DFT results

HISS + one-dimensional multiphonon theory with HSE06 coupling run on rutile (TiO2), V_O, spin magnetic moments of 1 and 2 μB in charge states +1 and 0, respectively (remark: depends on the cell's size; from an extrapolated curve; other routes probably dominate; such values missed their lab check badly, and real capture can be far faster) finished: direct NMP electron capture cross section, 300 K, charge state +1 = 2.1e-15 cm²
r²SCAN run on amorphous multicomponent oxide with In, Ga and Zn cations in a mole ratio of 3:2:1, In atom (bonded to 6 O; 3.84 Å from the defect) at an O vacancy holding one H (charge +1; as H on metal; the missing O was bonded to 1 In and 2 Ga; nearest metals Ga at 1.7 Å, Ga at 2.1 Å, In at 2.5 Å, Ga at 3.0 Å and Zn at 3.6 Å) (remark: such values missed their lab check, which had only other elements; a learned potential made the glass) finished: ¹¹⁵In nuclear quadrupole coupling constant (C_Q) = 125 MHz, ηQ = 0.34
PBE0-D3(BJ)/SMD//B3LYP-D4 run on reaction of HCl with Al(OH)F(H2O)–OAl(OH)2(H2O) (model compound for Al2O3) that cleaves the Al–O linkage in aqueous solution, 1 M pre-complexed etchant, +3 explicit H2O, new metal-ligand bond forms first (remark: this method missed its lab check; includes the metal's uptake of water; the metal may hold too few waters; forms with a further bridge, which can be much lower, were left out) finished: Gibbs free energy of TS2 (Al–O bond cleavage) relative to the separated reactants at 25 °C = 9.6 kJ/mol
r2SCAN+rVV10 run on Ba-substituted polar orthorhombic Hf0.5Zr0.5O2 with Ba on 3.12% of cation sites and 1.56% of the O sites vacant to compensate it, coherent with the (111) plane of the polar phase at 0% biaxial strain, in its own most stable orientation, one SQS supercell (Zr16Hf15BaO63) finished: effective coordination number of O = 3.3, average bond length of O = 2.136 Å
ωB97M-V/C-PCM//B3LYP-D4 run on the aqueous cleavage of the Si-F bond of Si(OSiH3)3-F (a cluster model of fluorinated SiO2) by OH⁻, 3 further explicit waters, etchant at 1 mol/L, associative path (remark: this method missed its lab check; no saddle was found, so a constrained structure stands in for it) finished: Gibbs free energy change at 25 °C from the separated reactants to transition state 1 (Si-O bond-forming step) = 39.3 kJ/mol
HSE06 + a hydrogenic model with r2SCAN's band mass run on B1 PbS, K_i (remark: a lower state may be missing; spin-orbit coupling matters here, and is left out; this method missed its lab check) finished: ε(+/0) − Ev = 0.80 eV, donor ionization energy (+/0) = 0.00 eV
r2SCAN+rVV10 run on GaN(0001) with three Cl for every four top Ga atoms, etch step *GaCl + *N + HF(g) + H2O(g) → *GaCl-F + *N-H + H2O(g), where F is shared with Ga and Ga (HF splitting its H-F bond over GaCl and N, with H2O as the proton's relay), one N at the site coordinated before the step to Ga at 1.93, 1.94, 1.95 and 1.98 Å, 1.05 nm² simulation cell (remark: not checked against measurements; a higher saddle may lie on the way; other bonds change too; the polar slab has an unscreened field; the product isn't quite the equation's; the saddle covers only a later part of the step; the saddle covers only part of the step) finished: reverse activation energy from the adsorbed products = 0.90 eV
HSE06 run on Al on W's site beside a vacancy of S in free-standing monolayer 2H-WS2 finished: maximum stable defect charge q_max = 1 e, q_min (stable charge states) = -1 e
r2SCAN+rVV10//rev-vdW-DF2 run on CH2C(CH2)NH adsorbed on Al-terminated NiAl(100) (remark: the same calculation in rev-vdW-DF2 missed its lab check) finished: formation energy w.r.t. CH4(g) + NH3(g) + H2(g) = 1.01 eV
rev-vdW-DF2 run on α-cristobalite SiO2(101) with a single-silanol density of 4.9 nm⁻², band of the Si-O stretch of O bonded to Si and Y (the higher in wavenumber of 2 such; one mode per cell) at the reacting site after the step Y-O-H* + HfCl4 → Y-O-HfCl3* + HCl (earlier: YCp3 binds at O-H and loses Cp as CpH, then H2O replaces the grafted group's Cp with OH, releasing CpH (twice)), simulation cell of 1.6 nm² (remark: such values missed their lab check in r2SCAN+rVV10; one OH had gained or lost an atom beforehand, which the equation doesn't show; the product may have lower forms) finished: harmonic normal-mode frequency = 1053 cm⁻¹
r²SCAN run on m-ZrO2, (Ge_Zr–Ti_Zr) defect complex, most stable configuration of each charge state (remark: not checked against measurements) finished: relaxation volume of the defect with charge -2, electron chemical potential at the VBM = 6.4 Å^3, relaxation volume at charge -2, Fermi level at the bottom of the conduction band = 6.1 Å^3, biaxial strain coefficient of the formation energy ((001) plane, tensile strain positive) in charge state -2, Fermi energy at the valence-band maximum = -50 meV/%, slope of defect formation energy vs. tensile strain, uniaxial stress along [100], charge -2, Fermi level at the valence band edge = -112 meV/%
r²SCAN run on Zn7MgSe8 (F-43m), Ir_Mg, chemically ordered alloy finished: Bader charge on Ir for defect charge state q = +2 = 0.29 e, Bader charge on Ir for defect charge state q = 0 = 0.23 e, Bader charge on Ir for defect charge state q = -1 = 0.02 e
LAK on r2SCAN geometries run on amorphous multicomponent oxide with In, Ga and Zn cations in a mole ratio of 2:1:2, O atom (bonded to 2 In, 1 Ga and 1 Zn; 3.99 Å from the defect) at interstitial H (charge +1; as a hydroxyl; nearest metals Zn at 2.5 Å, In at 2.6 Å, In at 2.7 Å, Zn at 2.9 Å and In at 3.1 Å) (remark: such values missed their lab check; a learned potential made the glass) finished: oxygen-17 quadrupolar coupling C_Q = -1.62 MHz
PBEsol on HSE06 geometries run on bixbyite In2O3 (Ia-3), C on O's site next to Sn on In's site, charge 0, spin 1/2, on the In site with 6 O at a mean 2.18 Å, about C1 symmetry, nucleus: In with 5 O at 2.12 to 2.29 Å and 1 C at 2.40 Å, 2.4 Å from the atom with the most spin (remark: the isotropic part lacks core polarization) finished: A_iso(¹¹⁵In) = 456 MHz, anisotropic ¹¹⁵In hyperfine interaction constant b (A∥ = a + 2b) = 37.6 MHz
PBE0-D3(BJ)//ωB97X-D3(BJ) run on protolytic elimination of HCl from MoCl3F + HF to form MoCl2F2 in the gas phase (remark: the same calculation in ωB97M-V missed its lab check on activation energies) finished: enthalpic barrier at 298 K from infinitely separated reactants along the triplet reaction path = 39.8 kJ/mol
r²SCAN run on melt-quenched amorphous InGaZnO4 (quench rate 3 K/ps), In atom (with a share of the trapped electrons; neighbours O at 2.22, 2.22, 2.25, 2.50 and 2.58 Å; nearest metal In at 2.86 Å; 1.9 Å from the defect) at an O vacancy (charge 0; the missing O was bonded to 2 In and 2 Zn; nearest metals In at 1.9 Å, In at 1.9 Å, Zn at 2.2 Å, Zn at 2.3 Å and Ga at 3.4 Å) (remark: such values missed their lab check, which had only other elements; a learned potential made the glass; the sign means little, as η is near 1) finished: ¹¹⁵In nuclear quadrupole coupling constant (C_Q) = -285 MHz, ηQ = 1
r2SCAN+rVV10 run on glassy GeSe2, reaction Se-Se + H2S → Se-SH + H-Se of one molecule with one Se-Se bond, averaged over 3 representative bonds (remark: barely checked against measurements; a learned potential made the glass; probably about 0.2 eV too low, to judge by coupled cluster on molecules; many such bonds gave no path; a higher saddle may lie on the way; at some sites a higher saddle may lie on the way) finished: transition-state energy relative to the gas-phase molecule and pristine glass = 1.44 eV, activation energy Ea from the lowest-energy pre-reaction state at the bond = 1.75 eV
r2SCAN + SOC run on InAu2Lu2 (P4/mbm) (remark: not checked against measurements; the lattice has imaginary phonons at 295 K in one or more functionals) finished: AFS (sum of spin-up and spin-down) = 17.9 Å⁻², ⟨vF⟩ = 5.60 ×10⁵ m/s, Fermi-level DOS per atom = 0.515 states/(eV atom)
r2SCAN+rVV10 on rev-vdW-DF2 geometries run on adsorbate-free α-Al2O3(1-102), ordered monolayer of the carboxylic acid C7H6O2 (R-COOH → RCOO* + H*, R = phenyl, H* on a surface anion), areal density 4.11 nm⁻², 2-molecule supercell (remark: this kind of calculation missed its lab check; such changes were mostly too negative) finished: coating-induced vacuum level shift without band bending = -2.00 eV
LAK on r2SCAN geometries run on amorphous In-Ga-Zn oxide (In:Ga:Zn = 5:1:6), O atom (neighbours Zn at 1.86 Å (which has 3 O), In at 2.07 Å (4 O), In at 2.11 Å (5 O); 2.5 Å from the defect) at an O vacancy holding one H (charge +1; as H on metal; the missing O was bonded to 3 In and 1 Ga; nearest metals Ga at 1.7 Å, In at 2.4 Å, In at 2.4 Å, In at 2.8 Å and Zn at 3.5 Å) (remark: such values missed their lab check; a learned potential made the glass) finished: oxygen-17 quadrupolar coupling C_Q = 4.01 MHz, ηQ = 0.17
r²SCAN run on h-BN, Mg_B, spin magnetic moments of 1 and 0 μB in charge states 0 and -1, respectively (remark: it has rearranged away from the named sites; this method missed its lab check) finished: acceptor ionization energy (0/-) = 1.53 eV, Ec − ε(0/-) = 3.26 eV
transition-state theory with Eckart tunneling on ωB97M-V//ωB97X-D3(BJ) run on NbBr5 + CH3CH(CH3)OH → Nb(CH3CH(CH3)O)Br4 + HBr (protonolysis, gas phase) (remark: this method missed its lab check on rates; overstated, as the saddle lies below the reactants) finished: log10 of the bimolecular rate constant in cm³/(molecule·s) at 100 °C (high-pressure limit) = -14.4, log10 of the bimolecular rate constant in cm³/(molecule·s) at 200 °C (high-pressure limit) = -14.7, log10 of the bimolecular rate constant in cm³/(molecule·s) at 300 °C (high-pressure limit) = -14.8, log10 of the bimolecular rate constant in cm³/(molecule·s) at 400 °C (high-pressure limit) = -14.9
r2SCAN+rVV10 run on In-substituted SrZrO3 perovskite (2 In replacing Zr, 1 O vacancy, 8-f.u. cell), min-energy config. found, stress = 0, SG Pm (remark: not checked against measurements) finished: relative contribution of O orbitals to the VB edge = 0.88, relative contribution of In orbitals to the VB edge = 0.08, normalised weight w_O at the conduction band edge = 0.39, normalised weight w_In at the conduction band edge = 0.36, normalised weight w_Sr at the conduction band edge = 0.12, normalised weight w_Zr at the conduction band edge = 0.12
rev-vdW-DF2 run on the reaction Rh(acac)2* → Rh(acac)* + acac* on Rh(100), acac: acetylacetonate (remark: this method puts whole depositions too far uphill) finished: surface reaction energy ΔE, each adsorbate in its own cell = -0.18 eV